formula & symmetry & method & B0 [GPa] & experiment \\
\hline
Nb2Fe2CoSi & Cmcm, no. 63 & r2SCAN & 188 & - \\
Sc12Co2OsSnSi2 & Immm, no. 71 & r2SCAN & 83 & - \\
CsKSc8Zr6N16 & P2/m, no. 10 & r2SCAN & 178 & - \\
BeF2 & P-1, no. 2 & r2SCAN+rVV10 & 7 & BeF2 (amorphous): bulk modulus = 19 GPa (adiabatic) \\
Hf6Ta3Sn4C6 & P-3m1, no. 164 & LDA & 170 & - \\
BiAl3Te6 & C2/m, no. 12 & r2SCAN+rVV10 & 28 & - \\
Ca3HfSnO7 & Pmc21, no. 26 & r2SCAN & 148 & - \\
TiSn3 & P42/mnm, no. 136 & PBEsol & 72 & - \\
KTiW3Si8N16 & P-6m2, no. 187 & r2SCAN & 100 & - \\
Sr2MgOsSi2 & P4/nmm, no. 129 & r2SCAN & 52 & - \\
KNa(HNO3)4(NO3)2 & P1, no. 1 & r2SCAN+rVV10 & 15 & - \\
Sr8Bi3SbO18 & P-1 & r2SCAN & 109 & - \\
ZrV17B36 & P6/mmm & PBEsol & 295 & - \\
CaBi2O(BO3)2 & Pnma, no. 62 & r2SCAN+rVV10 & 61 & - \\
Ni9Si2As & P-3m1, no. 164 & r2SCAN & 229 & - \\
Laves phase CsBi2 & - & r2SCAN+rVV10 & 32 & - \\